formula  space group  case  theory  volume [Å³/atom]
Bi3Fe2Pt2SbZr4  C2  -  r²SCAN+rVV10  20.9
Au4BP  P4/mmm  -  SevenNet-l3i5 (machine-learned potential)  17.4
AlGaSTe  P3m1  under biaxial strain of -2.4% in the (0001) plane  LDA  24.3
As4CaMg5  P-3m1  under biaxial strain of -3% in the (10-10) plane  HSE12  21.4
Hf2ZrS2Se2Te2  C2/m  -  r²SCAN+D3(BJ)  26.8
Cl6CsInKY  R3  -  optB88-vdW  33.4
Ga2InMg2Ru  C2/m  -  HSE  18.0
La2AlCd  P4/mmm  -  HSE  29.1